Si adatom on the Si termination of C49-ZrSi2(130), unreconstructed, termination with the lowest surface energy by r²SCAN (remark: not checked against measurements; a lower path may exist; this ideal face wouldn't be stable in equilibrium) → Vineyard hopping prefactor ν, [001] direction 29 THz, modulus of the imaginary normal-mode frequency at the saddle-point configuration, jump along [001] 1.2 THz